Simulation summary

- SnBiSbTe4 (R-3m), sheet, 1 layer: rVV10 cleaving energy 0.42 J/m2
- MoSTe (P63mc), sheet, 1 layer: PET-OMat-S+D3(BJ) (machine-learned potential) cleaving energy 0.63 J/m2